First-principles data

Within r2SCAN on r2SCAN+rVV10 geometries, one CO2 molecule in hydrogenated amorphous carbon (a-C:H) with 36% H (modelled as C96H54) (at one cell's lowest site, centred 2.05 Å from the nearest atom of the undisturbed glass, closest contact O to H 2.27 Å) (remark: not checked against measurements; the glass is a bond-switching model; for the intact gas, which may also react with the glass) is found to have a dissolution energy (referenced to the free gas, negative if favorable) of 0.54 eV.
an extra Co atom in porous organosilicate glass (SiCOH) with two methyl groups to three Si (charge state +1, EF at midgap, averaged over the lowest-energy site of each cell) was studied in r2SCAN+rVV10 on r2SCAN geometries (remark: not checked against measurements; the glass is a bond-switching model), where its solution energy relative to bulk Co equals 2.83 eV and its dissolution energy with respect to a free Co atom equals -2.06 eV.
Within r2SCAN+rVV10 on rescaled r2SCAN geometries, C trapped at a vacancy of Ti in TiAl3 in I4/mmm (C next to 4 Al and 1 Ti, including the vacancy's formation, C taken from diamond, removed Ti referred to the pure element) (remark: not checked against measurements; a site further from the vacancy may bind it more) is found to have a heat of solution without zero-point correction of 3.52 eV.
One He atom in organosilicate glass (SiCOH) with two methyl groups to three Si (modelled as Si27C18O45H54) (at one cell's lowest site, centred 2.83 Å from the nearest atom of the undisturbed glass, closest contact He to H 2.83 Å) was studied in rev-vdW-DF2 on r2SCAN+rVV10 geometries (remark: not checked against measurements; the glass is a bond-switching model), where its dissolution energy (referenced to the free gas, negative if favorable) equals -0.06 eV.
One HF molecule in carbon-bridged OSG (SiCOH) with bridging CH2:O = 1:3 (model Si32C16O48H32) (lowest-energy site in one cell, centered 2.38 Å from the nearest atom of the pristine glass, shortest contact H–O 1.61 Å) was studied in rev-vdW-DF2 on r2SCAN+rVV10 geometries (remark: not checked against measurements; the glass is a bond-switching model), where its dissolution energy (referenced to the free gas, negative if favorable) equals -0.47 eV.
an extra Al atom in amorphous Nb2O5 (charge +3, Fermi level at mid-gap, mean over cells' lowest sites) was studied in HSE06 on r2SCAN geometries (remark: not checked against measurements; a learned potential made the glass), where its dissolution energy with respect to a free Al atom equals -10.68 eV.
Within DD-PBE0 on r2SCAN geometries, Ru interstitial in a-In2O3 (charge state +4, EF at midgap, averaged over the lowest-energy site of each cell) (remark: not checked against measurements; a learned potential made the glass; charge or spin leaves the guest in some cells; an electronic state is unsure) is found to have a dissolution energy with respect to a free Ru atom of -8.43 eV.
Cu interstitial in a-Ti37Al27C36 (largest-void insertion with ionic relaxation, mean of the per-site values) was studied in RPBE on r2SCAN geometries (remark: not checked against measurements; a learned potential made the glass), where its solution energy relative to bulk Cu equals -0.06 eV.